{"formula": "L11 PtPd", "xc": "DFT-PBEsol", "resistivity times mean free path, ρλ (in the basal plane) [10⁻¹⁶ Ω m²]": 4.035, "resistivity times mean free path, ρλ (along c) [10⁻¹⁶ Ω m²]": 4.383}
{"formula": "La4GeP", "sg": "P4/mmm", "xc": "DFT-PBEsol", "resistivity times mean free path, ρλ (in the basal plane) [10⁻¹⁶ Ω m²]": 19.12, "resistivity times mean free path, ρλ (along c) [10⁻¹⁶ Ω m²]": 19.84, "Poisson's ratio (Hill average)": 0.388, "longitudinal speed of sound in a polycrystal [km/s]": 3.513, "transverse speed of sound in a polycrystal [km/s]": 1.501, "elastic Debye temperature [K]": 163.9}
{"formula": "Mg2TaIn", "sg": "P4/mmm", "xc": "DFT-r2SCAN", "resistivity times mean free path, ρλ (in the basal plane) [10⁻¹⁶ Ω m²]": 20.33, "resistivity times mean free path, ρλ (along c) [10⁻¹⁶ Ω m²]": 19.69}
{"formula": "Ga2SbN2As", "sg": "P3m1", "xc": "DFT-PBEsol", "resistivity times mean free path, ρλ (in the basal plane) [10⁻¹⁶ Ω m²]": 24.34, "resistivity times mean free path, ρλ (along c) [10⁻¹⁶ Ω m²]": 631.6, "Poisson's ratio (Hill average)": 0.328, "longitudinal speed of sound in a polycrystal [km/s]": 4.807, "transverse speed of sound in a polycrystal [km/s]": 2.434, "elastic Debye temperature [K]": 315.3}
{"formula": "PtNiAl2", "sg": "P4/mmm", "xc": "DFT-r2SCAN", "resistivity times mean free path, ρλ (in the basal plane) [10⁻¹⁶ Ω m²]": 8.266, "resistivity times mean free path, ρλ (along c) [10⁻¹⁶ Ω m²]": 8.677, "energy relative to the Fm-3m structure [meV/atom]": 22.91}
{"formula": "AuPd2Sn", "sg": "I-4m2", "case": "on the lattice of AuAg2Sn", "xc": "DFT-r2SCAN", "resistivity times mean free path, ρλ (in the basal plane) [10⁻¹⁶ Ω m²]": 9.099, "resistivity times mean free path, ρλ (along c) [10⁻¹⁶ Ω m²]": 9.445}
{"formula": "Mo2Zn", "sg": "P-3m1", "xc": "DFT-r2SCAN", "resistivity times mean free path, ρλ (in the basal plane) [10⁻¹⁶ Ω m²]": 12.19, "resistivity times mean free path, ρλ (along c) [10⁻¹⁶ Ω m²]": 17.37}
{"formula": "LaIr2Zn2B", "sg": "P4/mmm", "xc": "DFT-PBEsol", "resistivity times mean free path, ρλ (in the basal plane) [10⁻¹⁶ Ω m²]": 35.38, "resistivity times mean free path, ρλ (along c) [10⁻¹⁶ Ω m²]": 29.46, "Poisson's ratio (Hill average)": 0.242, "longitudinal speed of sound in a polycrystal [km/s]": 5.060, "transverse speed of sound in a polycrystal [km/s]": 2.951, "elastic Debye temperature [K]": 386.0}
{"formula": "Ta2CuAl", "sg": "I4/mmm", "xc": "DFT-r2SCAN", "resistivity times mean free path, ρλ (in the basal plane) [10⁻¹⁶ Ω m²]": 8.400, "resistivity times mean free path, ρλ (along c) [10⁻¹⁶ Ω m²]": 28.53}
{"formula": "LaYCu2Ga2", "sg": "P-3m1", "xc": "DFT-PBEsol", "resistivity times mean free path, ρλ (in the basal plane) [10⁻¹⁶ Ω m²]": 17.16, "resistivity times mean free path, ρλ (along c) [10⁻¹⁶ Ω m²]": 15.09, "Poisson's ratio (Hill average)": 0.313, "longitudinal speed of sound in a polycrystal [km/s]": 4.330, "transverse speed of sound in a polycrystal [km/s]": 2.258, "elastic Debye temperature [K]": 277.0}
{"formula": "BaPdLi2", "sg": "R-3m", "xc": "DFT-PBEsol", "resistivity times mean free path, ρλ (in the basal plane) [10⁻¹⁶ Ω m²]": 28.45, "resistivity times mean free path, ρλ (along c) [10⁻¹⁶ Ω m²]": 19.69}
{"formula": "RuIr3", "sg": "I4/mmm", "xc": "DFT-PBEsol", "resistivity times mean free path, ρλ (in the basal plane) [10⁻¹⁶ Ω m²]": 3.878, "resistivity times mean free path, ρλ (along c) [10⁻¹⁶ Ω m²]": 4.036}
{"formula": "Al", "sg": "Fm-3m", "case": "-3.6% uniaxial strain along [111]", "xc": "OFR2", "resistivity times mean free path, ρλ (in the basal plane) [10⁻¹⁶ Ω m²]": 5.089, "resistivity times mean free path, ρλ (along c) [10⁻¹⁶ Ω m²]": 5.724}
{"formula": "Y2TiNbGe2", "sg": "P-4m2", "case": "lattice fixed to that of Sc2TiNbGe2", "xc": "DFT-r2SCAN", "resistivity times mean free path, ρλ (in the basal plane) [10⁻¹⁶ Ω m²]": 15.44, "resistivity times mean free path, ρλ (along c) [10⁻¹⁶ Ω m²]": 48.02}
{"formula": "SrAlLaIn", "sg": "P4mm", "xc": "DFT-PBEsol", "resistivity times mean free path, ρλ (in the basal plane) [10⁻¹⁶ Ω m²]": 23.07, "resistivity times mean free path, ρλ (along c) [10⁻¹⁶ Ω m²]": 14.45, "Poisson's ratio (Hill average)": 0.269, "longitudinal speed of sound in a polycrystal [km/s]": 3.674, "transverse speed of sound in a polycrystal [km/s]": 2.066, "elastic Debye temperature [K]": 222.2}
{"formula": "NbRhNi2", "sg": "P4/mmm", "xc": "DFT-r2SCAN", "resistivity times mean free path, ρλ (in the basal plane) [10⁻¹⁶ Ω m²]": 32.79, "resistivity times mean free path, ρλ (along c) [10⁻¹⁶ Ω m²]": 37.21}
{"formula": "TaGeSi", "sg": "I4mm", "xc": "DFT-r2SCAN", "resistivity times mean free path, ρλ (in the basal plane) [10⁻¹⁶ Ω m²]": 11.88, "resistivity times mean free path, ρλ (along c) [10⁻¹⁶ Ω m²]": 16.50}
{"formula": "TiCuIn", "sg": "P6_3/mmc", "xc": "DFT-PBEsol", "resistivity times mean free path, ρλ (in the basal plane) [10⁻¹⁶ Ω m²]": 24.49, "resistivity times mean free path, ρλ (along c) [10⁻¹⁶ Ω m²]": 4.473, "Poisson's ratio (Hill average)": 0.294, "longitudinal speed of sound in a polycrystal [km/s]": 5.051, "transverse speed of sound in a polycrystal [km/s]": 2.727, "elastic Debye temperature [K]": 358.5}
{"formula": "ScAlSi", "sg": "I4_1md", "xc": "DFT-PBEsol", "resistivity times mean free path, ρλ (in the basal plane) [10⁻¹⁶ Ω m²]": 53.60, "resistivity times mean free path, ρλ (along c) [10⁻¹⁶ Ω m²]": 42.49, "Poisson's ratio (Hill average)": 0.293, "longitudinal speed of sound in a polycrystal [km/s]": 7.087, "transverse speed of sound in a polycrystal [km/s]": 3.836, "elastic Debye temperature [K]": 486.0}
{"formula": "Y2CuSn", "sg": "P4/mmm", "case": "on the lattice of Y2AgSn", "xc": "GAM", "remark": "doubtful: it relaxed to a cell whose proportions differ from the given one's by over 8%", "resistivity times mean free path, ρλ (in the basal plane) [10⁻¹⁶ Ω m²]": 16.24, "resistivity times mean free path, ρλ (along c) [10⁻¹⁶ Ω m²]": 19.48}
{"formula": "YScCdAg", "sg": "P4mm", "xc": "DFT-r2SCAN", "resistivity times mean free path, ρλ (in the basal plane) [10⁻¹⁶ Ω m²]": 11.92, "resistivity times mean free path, ρλ (along c) [10⁻¹⁶ Ω m²]": 24.59}
{"formula": "LaAgNiZn", "sg": "R3m", "case": "lattice fixed to that of LaRhNiZn", "xc": "DFT-PBEsol", "resistivity times mean free path, ρλ (in the basal plane) [10⁻¹⁶ Ω m²]": 10.09, "resistivity times mean free path, ρλ (along c) [10⁻¹⁶ Ω m²]": 24.31}
{"formula": "TiTaCuC", "sg": "R3m", "xc": "DFT-r2SCAN", "resistivity times mean free path, ρλ (in the basal plane) [10⁻¹⁶ Ω m²]": 19.22, "resistivity times mean free path, ρλ (along c) [10⁻¹⁶ Ω m²]": 33.80}
{"formula": "Cu3Al", "sg": "I4/mmm", "xc": "DFT-PBEsol", "resistivity times mean free path, ρλ (in the basal plane) [10⁻¹⁶ Ω m²]": 7.101, "resistivity times mean free path, ρλ (along c) [10⁻¹⁶ Ω m²]": 7.329}
{"formula": "TaRu2Pt", "sg": "I-4m2", "xc": "DFT-r2SCAN", "resistivity times mean free path, ρλ (in the basal plane) [10⁻¹⁶ Ω m²]": 10.99, "resistivity times mean free path, ρλ (along c) [10⁻¹⁶ Ω m²]": 12.41}
{"formula": "NiSiP2", "sg": "P-4m2", "xc": "DFT-r2SCAN", "resistivity times mean free path, ρλ (in the basal plane) [10⁻¹⁶ Ω m²]": 13.39, "resistivity times mean free path, ρλ (along c) [10⁻¹⁶ Ω m²]": 19.63}
{"formula": "YHfAs", "sg": "P4/nmm", "xc": "DFT-PBEsol", "resistivity times mean free path, ρλ (in the basal plane) [10⁻¹⁶ Ω m²]": 11.33, "resistivity times mean free path, ρλ (along c) [10⁻¹⁶ Ω m²]": 36.56, "Poisson's ratio (Hill average)": 0.270, "longitudinal speed of sound in a polycrystal [km/s]": 4.498, "transverse speed of sound in a polycrystal [km/s]": 2.524, "elastic Debye temperature [K]": 301.6}
{"formula": "AuCu", "sg": "I41/amd", "xc": "DFT-PBEsol", "resistivity times mean free path, ρλ (in the basal plane) [10⁻¹⁶ Ω m²]": 9.276, "resistivity times mean free path, ρλ (along c) [10⁻¹⁶ Ω m²]": 7.312}
{"formula": "Zr2Sn", "sg": "I4/mcm", "xc": "DFT-PBEsol", "resistivity times mean free path, ρλ (in the basal plane) [10⁻¹⁶ Ω m²]": 28.82, "resistivity times mean free path, ρλ (along c) [10⁻¹⁶ Ω m²]": 15.05, "Poisson's ratio (Hill average)": 0.238, "longitudinal speed of sound in a polycrystal [km/s]": 5.250, "transverse speed of sound in a polycrystal [km/s]": 3.079, "elastic Debye temperature [K]": 361.7}
{"formula": "TaNbAu", "sg": "P4/nmm", "xc": "DFT-PBEsol", "resistivity times mean free path, ρλ (in the basal plane) [10⁻¹⁶ Ω m²]": 9.864, "resistivity times mean free path, ρλ (along c) [10⁻¹⁶ Ω m²]": 12.84, "Poisson's ratio (Hill average)": 0.379, "longitudinal speed of sound in a polycrystal [km/s]": 4.299, "transverse speed of sound in a polycrystal [km/s]": 1.898, "elastic Debye temperature [K]": 246.5}
{"formula": "AgAl", "sg": "P4/mmm", "xc": "AM05", "resistivity times mean free path, ρλ (in the basal plane) [10⁻¹⁶ Ω m²]": 8.191, "resistivity times mean free path, ρλ (along c) [10⁻¹⁶ Ω m²]": 8.353}
{"formula": "MgPtP", "sg": "P-6m2", "xc": "DFT-r2SCAN", "resistivity times mean free path, ρλ (in the basal plane) [10⁻¹⁶ Ω m²]": 9.860, "resistivity times mean free path, ρλ (along c) [10⁻¹⁶ Ω m²]": 15.80}